DFT results

| Formula | Symmetry | System | Method | Remark | Result |
|---|---|---|---|---|---|
| Ti3TaIn2C2 | P3m1 | - | PBEsol | - | mean atomic volume 14.8 Å^3/atom |
| Ge1 Na1 P1 | P63mc | (11-20) surface, 10.9 Å thin film | LDA | - | conduction band minimum below the vacuum level 3.36 eV |
| F4 Fr2 Mg1 | I4/mmm | (100) surface, 6.3 Å thin film | PET-MAD-S 1.6 (machine-learned potential) | - | specific surface energy 0.40 J/m2 |
| FeRh4 | I4/mmm | - | PBEsol | not the ground state | density of states within about 0.4 eV of the Fermi energy 1.327 states/eV per atom; spin polarization around the Fermi energy 3.47 %; highest spin moment of any atom 2.452 Bohr magnetons |